Calculated properties

r2SCAN meta-GGA predicts that a near-interface N dangling bond with mixed back bonds (two Si, one Ga) for Si$_{3}$N$_{4}$ on polar-oriented GaN (1.3 Å into the amorphous Si3N4 from interface 1, the Ga face, (0001), of GaN against Si3N4, total charge 0, reaction: N-H + H′2 → N-H′ + HH′) (remark: one path at one site in one model; an end point may not be fully relaxed; more than one step, with one saddle converged; the path dips below its end; not checked against measurements) has a reverse barrier of 1.16 eV.